4H-SiC (P63mc), Ag on C's site, on the 2b site with 4 Si neighbours at a mean 1.88 Å / DD-RSH-CAM / minimum Ag–Si interatomic distance in charge state 0 2.32 Å / silver displacement from the lattice site in the 0 charge state 0.44 Å / minimum Ag–Si interatomic distance in charge state -1 2.29 Å / silver displacement from the lattice site in the -1 charge state 0.37 Å
ordered Ge0.25Si0.75 (P-4m2, no. 115), Ag substitutional on Si (AgSi), ordered alloy, host site 2g (neighbors: 2 × Si, 2 × Ge, ⟨d⟩ = 2.38 Å) / r2SCAN meta-GGA / minimum Ag–Si interatomic distance in charge state -1 2.39 Å / silver displacement from the lattice site in the -1 charge state 0.11 Å